Computed values

Q: What does r2SCAN+rVV10 give for CsBa3(CN2)(N3)F4 [P21212, orthorhombic]?
A: The net magnetic moment is 0.00 μB/atom.

Task: estimate the r2SCAN meta-GGA result for CuMg(SO4)F [P-1, triclinic].
Answer: net magnetic moment 0.00 μB/atom

Q: What does r2SCAN meta-GGA give for Cd2AuAlS4 [I-42m, tetragonal]?
A: The net magnetic moment is 0.00 μB/atom.

Q: What does HSE06 hybrid DFT give for 3R-AgRhO2?
A: The net magnetic moment is 0.00 μB/atom.